DFT results

HSE06 run on hexagonal La2O3 (P-3m1), oxygen vacancy (VO), charge +1, spin 1/2, on the O site with 6 La at a mean 2.73 Å, about D3d symmetry, nucleus: La with 7 O at 2.35 to 2.75 Å, 3.82 Å from the atom with the most spin, mean of 6 alike (remark: the isotropic part lacks core polarization) finished: isotropic ¹³⁹La hyperfine coupling a = 10.0 MHz, axial ¹³⁹La hyperfine coupling b (A∥ = a + 2b) = 0.17 MHz
r²SCAN+rVV10 run on Co monomer on Ta(110) with a quarter of the first-layer atoms replaced by Al (remark: the added element's arrangement is assumed) finished: energy change on exchange with a surface atom = -0.297 eV
r²SCAN on r²SCAN+rVV10 geometries run on bare GaN(10-10), C atom (in C3H9Si; bonded to 3 H and Si; C-Si 1.86 Å; one of 2 alike) of the adsorbed product of the step SiMe3(NMe2) → SiMe3* + NMe2*, coverage 1.01 per nm² (remark: the product may have lower forms) finished: Bader charge of C (ground state) = -0.78 e, Bader charge of C (with the core hole, counting its charge) = -1.42 e, adsorbate's gain of Bader electrons with the core hole (which overstates the charge transfer) = 0.15
r²SCAN+rVV10 run on a shorted capacitor of tetragonal (P4mm) BaTiO3 (001) between Ag(001) electrodes, 17 cation planes thick, ending in BaO, fcc Ag strained to fit the film, abrupt single-domain model, at the interface that the polarization points toward (remark: not checked against measurements) finished: areal density of contacts from the film's Ba to the electrode's Ag = 31.8 per nm², shortest length of contacts from the film's Ba to the electrode's Ag = 3.33 Å, mean length of contacts from the film's Ba to the electrode's Ag = 4.05 Å
r²SCAN on r²SCAN+rVV10 geometries run on densified a-SiO2, reaction Si-O + HF → Si-F + H-O of one molecule with one Si-O bond, for cleavage of one 1.65 Å bond selected for a low transition-state energy, where the attacked Si has 4 O neighbors and the departing O has 2 Si neighbors, with an Si–O–Si angle of 124° (remark: barely checked against measurements; the glass is a bond-switching model; probably about 0.2 eV too low, to judge by coupled cluster on molecules) finished: transition-state energy (relative to the free gas and the empty glass) = 0.49 eV, activation barrier (from the molecule's lowest state beside the bond) = 0.40 eV
transition-state theory on ωB97M(2)//ωB97M-V with Lindemann falloff run on gas-phase reaction Ni(dmap)2 → NiH(dmap) + CH3N(CH3)CH2C(CH3)O, dmap: 1-dimethylamino-2-propoxide (remark: the same calculation in ωB97M-V missed its lab check on main-group rates; the saddle lies below the separated products; far from the other functionals; a ground state's spin is unsure; the products need a change of spin) finished: log10 of the rate constant in s⁻¹ (300 °C, in 100 Pa of N2) = -3.2
rev-vdW-DF2 run on BO* → B* + O* on Al-terminated Al3Ti(110) (remark: not checked against measurements; the surface itself rearranges) finished: reaction energy (each species adsorbed separately) = 0.29 eV
PBEsol ΔSCF on r²SCAN+rVV10 geometries run on clean surface of Al2O3 in the amorphous phase, O atom (bonded to O and Al of the surface) of adsorbed atomic O, 0.90 nm⁻² coverage (remark: one small patch, and a learned potential made the glass; less sure, as electrons probably drifted into a level that the hole pulls down) finished: core-level O 1s binding energy (from the vacuum level of the adsorbate-free surface, calibrated to one measured line) = 537.31 eV, core-level O 1s binding-energy shift (relative to the substrate's own line) = 0.42 eV
RPBE//rev-vdW-DF2 run on reaction Ru(dmbd)(CO)3* → Ru(CH3C(CH)C(CH2)CH3)(CO)3* + H* on Ru(0001) precovered with 7.5 NH per nm², 1.59 nm² cell, dmbd: 2,3-dimethylbutadiene finished: energy of the transition state relative to the gas-phase reactant = 1.49 eV
r²SCAN run on amorphous InGaZnO4, O atom (bonded to 4 In at 2.14 to 2.40 Å), defect-free, melt-quenched sample 8 (remark: such values missed their lab check; a learned potential made the glass) finished: quadrupole coupling C_Q of ¹⁷O = -1.82 MHz, field-gradient asymmetry η = 0.81
r²SCAN on r²SCAN+rVV10 geometries run on a-GeSe2, reaction Se-Se + HF → Se-F + H-Se of one molecule with one Se-Se bond, mean value for 2 representative bonds (remark: barely checked against measurements; a learned potential made the glass; probably about 0.2 eV too low, to judge by coupled cluster on molecules; many such bonds gave no path; at some sites the attacked bond doesn't fully break; at some sites a higher saddle may lie on the way) finished: transition-state energy (relative to the free gas and the empty glass) = 1.98 eV, activation barrier (from the molecule's lowest state beside the bond) = 2.26 eV
r²SCAN+rVV10 run on SiCl4/β-Mo2N(001) (clean surface), adsorbed without dissociation, 0.69/nm² (remark: partly dissociated, with a bond stretched by over 18%; the surface is metastable, as it has a lower form; at best metastable, as a reacted form is lower in r2SCAN+rVV10) finished: net Bader charge on the adsorbate = -1.13 e, work function change on adsorption = 0.74 eV
HSE06-D3(BJ) on r²SCAN+rVV10 geometries run on heterobilayer with HfSe2 on top of polar CuInP2Se6, √3×√3 on 1×1 cells, rotated by 30°, the polar layer strained to fit, as the polar layer's dipole switches from away from HfSe2 to toward it (remark: not checked against measurements; probably too large, from the D3 term) finished: change in energy = -2.41 meV/Å²
PBEsol + transition-state theory with r²SCAN vibrations run on Ti(ads) on the FeB-type TiSi(010) surface (Si/Ti termination), ideal, unreconstructed surface (remark: the same calculation in r2SCAN missed its lab check on pure metals' adatoms; its lowest form is Ti on Si's site plus Si adatom; may not be converged with the cell's size; uses lower magnetic states in which it wasn't relaxed; this ideal face wouldn't be stable in equilibrium) finished: log10 of the defect's own diffusion coefficient in cm²/s at 300 °C (along [001]) = -16.4, log10 of the surface mass-transport diffusivity δD in cm³/s at 100 °C (along [001], stoichiometric crystal) = -45.2, log10 of the surface mass-transport diffusivity δD in cm³/s at 300 °C (along [001], stoichiometric crystal) = -32.2, log10 of the surface mass-transport diffusivity δD in cm³/s at 400 °C (along [001], stoichiometric crystal) = -28.6
transition-state theory with Eckart tunneling on PBE0-D3(BJ)//ωB97X-D3(BJ) run on gas-phase silylation reaction AlH(CH3)2 + SiH2Cl2 → Al(SiHCl2)(CH3)2 + H2 (remark: not checked against measurements) finished: log10 of the rate constant in cm³ molecule⁻¹ s⁻¹ (100 °C, high-pressure limit) = -25.0, log10 of the rate constant in cm³ molecule⁻¹ s⁻¹ (200 °C, high-pressure limit) = -22.9, log10 of the rate constant in cm³ molecule⁻¹ s⁻¹ (300 °C, high-pressure limit) = -21.4, log10 of the rate constant in cm³ molecule⁻¹ s⁻¹ (400 °C, high-pressure limit) = -20.4
r²SCAN+rVV10 run on single Au adatom at a square-microfacet (A-type) step on the Co(0001) surface finished: energy at the step's foot relative to the terrace = -0.574 eV
ωB97M-V with measured sublimation enthalpies run on overall reaction MoOCl3(g) + (3/2) H2O(g) = Mo(s) + (5/4) O2(g) + 3 HCl(g) (remark: this method missed its lab check) finished: reaction enthalpy at 298 K = 5.27 eV
r²SCAN on r²SCAN+rVV10 geometries run on a-MgSiO3, reaction Si-O + HF → Si-F + H-O of one molecule with one Si-O bond, lowest of all such bonds tested (remark: the same calculation in r2SCAN+rVV10 missed its lab check on reaction energies; a learned potential made the glass; the search is unsure in glasses with a metal) finished: reaction energy (from the free gas and the empty glass, negative if favourable) = -1.07 eV
transition-state theory on r²SCAN+rVV10 run on amorphous HfO2 with 6.7×10¹⁴ OH/cm², reaction O-[C4H12NSi]* + MoCl5 → O-MoCl4* + [C4H12NSi]Cl at a full inhibitor layer of bis(dimethylamino)dimethylsilane (bound by SiMe2(NMe2)2 + H* → SiC4H12N* + C2H7N; 1.7 per nm²), 1.19 nm² periodic slab, gas held at 10 Pa (remark: not checked against measurements; an unconfirmed saddle; one patch of a glass that a learned potential made; other bonds change too; with estimated vibrations) finished: log10 of the net rate per site in s⁻¹, ignoring competing reactions (250 °C) = -0.9, log10 of the net rate per site in s⁻¹, ignoring competing reactions (400 °C) = -1.0, log10 of the net rate per site in s⁻¹, ignoring competing reactions (550 °C) = -1.1
PBEsol on r²SCAN+rVV10 geometries run on substrate-free Hf0.5Zr0.5O2 film 5 cation layers thick, cut parallel to the (100) plane of the non-polar Pbcn crystal, indices based on a 4.9 × 5.7 × 5.2 Å unit cell, layered Hf/Zr ordering, bare surfaces (remark: not checked against measurements) finished: surface energy (mean of both faces) = 1.86 J/m2, energy relative to the bulk monoclinic (P21/c) phase = 834.3 meV per cation, energy of the crystal that it was cut from relative to the bulk monoclinic (P21/c) phase = 146.2 meV per cation, magnitude of the difference between its faces' vacuum levels = 0.00 eV
r²SCAN run on Ga at the Σ5 (210)[001] symmetric tilt grain boundary in fcc Ag, substituting on the most compressed Ag site, one solute atom per 0.75 nm² (remark: this method missed its lab check) finished: segregation energy from a substitutional site in bulk Ag (negative if bound) = -0.31 eV
ωB97M(2)//PBE0-D3(BJ) run on the gas-phase reaction Mn(EtCp)2 + H2O → Mn(EtCp)(OH) + EtCpH (remark: not checked against measurements; the functionals disagree widely; far from the other functionals; a ground state's spin is unsure) finished: reaction enthalpy at 298 K = 153.5 kJ/mol
r²SCAN+SOC run on Os2LaSi2 (I4/mmm) (remark: not checked against measurements) finished: electron-phonon coupling constant λ = 0.288, transport electron-phonon coupling constant λ_tr (along a) = 0.300, transport electron-phonon coupling constant λ_tr (along c) = 0.315, logarithmic average phonon energy ω_log = 17.2 meV
HSE06-D3//r²SCAN+rVV10 run on SiMeCl3 adsorbed on bare anatase TiO2(101), adsorbed without dissociation, 0.86/nm² (remark: not checked against measurements; at best metastable, as a reacted form is lower in r2SCAN+rVV10) finished: adsorption energy (negative if bound) = -0.95 eV
RPBE run on alpha-YC2 (remark: not checked against measurements) finished: ballistic conductance per area (across the (001) plane) = 0.813 ×10¹⁵ S/m², ballistic conductance per area (across the (100) plane) = 0.651 ×10¹⁵ S/m², ballistic conductance per area (across the (110) plane) = 0.601 ×10¹⁵ S/m², ballistic conductance per area (across the (101) plane) = 0.702 ×10¹⁵ S/m², ballistic conductance per area (across the (111) plane) = 0.642 ×10¹⁵ S/m², ballistic conductance per area (mean over all planes) = 0.698 ×10¹⁵ S/m²
TASK on r²SCAN geometries run on 3C-SiC (F-43m) with Sb on 1.56% of the C sites (7.6×10²⁰ cm⁻³), periodic array of neutral dopants, at the undoped r2SCAN lattice, no spin-orbit coupling (remark: the same calculation in HSE06 missed its lab check) finished: calculated change in the band gap (undoped host with as many electrons in jellium) = -0.023 eV, optical effective mass (undoped host with as many electrons in jellium) = 0.321 m_e, unscreened plasma energy (undoped host with as many electrons in jellium) = 1.80 eV
r²SCAN run on Mg-doped wurtzite ZnO with Mg on 66.7% of cation sites, stress-free, Mg32Zn16O48 SQS supercell, one configuration (remark: not checked against measurements) finished: electromechanical coupling kt² = 18.7 %
scalar-relativistic LDA run on Fe + Lu system (two neutral atoms in free space), spin treatment: unrestricted, state: lowest found (remark: unlike r2SCAN's) finished: net number of unpaired spins (0.3 Å apart) = 1
r²SCAN with semicore states run on amorphous In-Ga-Zn oxide (In:Ga:Zn = 1:1:2), O atom (bonded to 1 In, 1 Ga and 1 Zn at 1.83 to 2.13 Å), defect-free, quenched sample 5 (remark: such values missed their lab check; a learned potential made the glass) finished: quadrupole coupling C_Q of ¹⁷O = 5.37 MHz
transition-state theory on rev-vdW-DF2//r²SCAN+rVV10 run on bare (111) face of copper, bis(cyclopentadienyl)cobalt adsorbed on a full inhibitor layer of acetic acid (bound by AcOH → C2H3O2* + ½ H2; 6.7 per nm²), less one molecule per cell,, slab cell with a surface area of 1.48 nm² (remark: not checked against measurements; with estimated vibrations) finished: Arrhenius activation energy of molecular desorption (250 °C) = 0.59 eV, log10 of the rate constant of molecular desorption in s⁻¹ (150 °C) = 9.4, log10 of the rate constant of molecular desorption in s⁻¹ (250 °C) = 10.8, log10 of the rate constant of molecular desorption in s⁻¹ (350 °C) = 11.7
r²SCAN+rVV10//rev-vdW-DF2 run on reaction SiF* + H* → HF* + Si* on Ni/Si-terminated NiSi(111) (remark: the same calculation in rev-vdW-DF2 missed its lab check) finished: activation barrier from the separately adsorbed reactants = 2.41 eV
RPBE//rev-vdW-DF2 run on the reaction TaI3* → TaI2* + I* on Si-terminated TaSi2(10-12) (remark: the surface itself rearranges; the top lies below the separated reactants or products) finished: activation barrier from the adsorbed reactant = 0.12 eV